First-principles data

- cubic Ir [Fm-3m], freestanding 1.09-nm-thick (110)-oriented thin film, 8 atomic layers, with 9.5 O atoms/nm² adsorbed in an ordered layer on the top face, 300 K, current along [1-10]: RPBE on rescaled r2SCAN geometries (remark: not checked against measurements) ballistic conductance per width (Fermi level shifted by -0.2 eV) 16.7 G₀/nm, ballistic conductance per width (Fermi level shifted by -0.1 eV) 19.1 G₀/nm, ballistic conductance per width (Fermi level shifted by +0.1 eV) 18.3 G₀/nm, ballistic conductance per width (Fermi level shifted by +0.2 eV) 19.4 G₀/nm
- hexagonal MoP [P-6m2], freestanding 0.84-nm-thick (10-10)-oriented thin film, 6 atomic layers, unlike faces with the top one P-terminated, with 9.7 F atoms/nm² adsorbed in an ordered layer on the top face, 300 K, current along [0001]: PBEsol on rescaled r2SCAN geometries (remark: not checked against measurements) ballistic conductance per width (Fermi level shifted by -0.2 eV) 7.82 G₀/nm, ballistic conductance per width (Fermi level shifted by -0.1 eV) 8.20 G₀/nm, ballistic conductance per width (Fermi level shifted by +0.1 eV) 7.65 G₀/nm, ballistic conductance per width (Fermi level shifted by +0.2 eV) 6.05 G₀/nm
- Pt [Fm-3m], free-standing 0.9 nm thick (111) film, 4 atomic layers, 300 K, current along [10-1]: PBEsol + non-self-consistent spin-orbit coupling (remark: not checked against measurements) ballistic conductance per width (Fermi level shifted by -0.2 eV) 19.0 G₀/nm, ballistic conductance per width (Fermi level shifted by -0.1 eV) 19.1 G₀/nm, ballistic conductance per width (Fermi level shifted by +0.1 eV) 16.1 G₀/nm, ballistic conductance per width (Fermi level shifted by +0.2 eV) 15.9 G₀/nm
- cubic Rh [Fm-3m], freestanding 1.1-nm-thick (111)-oriented thin film, 5 atomic layers, with 8 O atoms/nm² adsorbed in an ordered layer on the top face, 300 K, current along [1-21]: DFT (r2SCAN) (remark: not checked against measurements; magnetic here, unlike the bulk, perhaps spuriously; functionals differ widely on its moments) ballistic conductance per width 22.2 G₀/nm, ballistic conductance per cross-sectional area 1.57 ×10¹⁵ S/m², ratio to the bulk's ballistic conductance per area 0.680, ratio to the bulk's conductivity (at the same constant relaxation time) 0.503, share of the ballistic conductance in the majority spin channel 49 %, ratio to the clean film's ballistic conductance (along the same crystal direction) 0.904
- cubic AlRh [Pm-3m], freestanding 1.04-nm-thick (100)-oriented thin film, 7 atomic layers, both faces Al-terminated, 300 K, current along [011]: RPBE on rescaled r2SCAN geometries (remark: not checked against measurements; the relaxation wasn't fully converged; functionals differ widely on its moments) ballistic conductance per width 9.95 G₀/nm, ballistic conductance per cross-sectional area 0.730 ×10¹⁵ S/m², ratio to the bulk's ballistic conductance per area 1.74, ratio to the bulk's conductivity (at the same constant relaxation time) 1.06, share of the ballistic conductance in the majority spin channel 66 %
- TiSi2 [Fddd], free-standing 0.62 nm thick (010) film, with a the shortest axis and c the longest, 9 atomic layers, both faces Si-terminated and cut 0.72 Å above the next Ti layer, with 4.9 Cl atoms/nm² adsorbed in an ordered layer on the top face, 300 K, current along [100]: PBEsol on rescaled r2SCAN geometries (remark: not checked against measurements) ballistic conductance per width 2.55 G₀/nm, ballistic conductance per cross-sectional area 0.322 ×10¹⁵ S/m², ratio to the bulk's ballistic conductance per area 0.479, ratio to the bulk's conductivity (at the same constant relaxation time) 0.241, ratio to the clean film's ballistic conductance (along the same crystal direction) 0.640
- hexagonal Ru [P6_3/mmc], freestanding 1.71-nm-thick (0001)-oriented thin film, 8 atomic layers, 300 K, current along [11-20]: PBEsol + non-self-consistent spin-orbit coupling on rescaled r2SCAN geometries (remark: not checked against measurements) ballistic conductance per width 33.5 G₀/nm, ballistic conductance per cross-sectional area 1.53 ×10¹⁵ S/m², ratio to the bulk's ballistic conductance per area 1.05, ratio to the bulk's conductivity (at the same constant relaxation time) 0.899
- cubic Cu [Fm-3m], freestanding 3.1-nm-thick (111)-oriented thin film, 15 atomic layers, with 9 N atoms/nm² adsorbed in an ordered layer on the top face, 300 K, current along [1-21]: RPBE on rescaled r2SCAN geometries (remark: not checked against measurements) ballistic conductance per width (Fermi level shifted by -0.2 eV) 36.4 G₀/nm, ballistic conductance per width (Fermi level shifted by -0.1 eV) 36.7 G₀/nm, ballistic conductance per width (Fermi level shifted by +0.1 eV) 35.1 G₀/nm, ballistic conductance per width (Fermi level shifted by +0.2 eV) 32.6 G₀/nm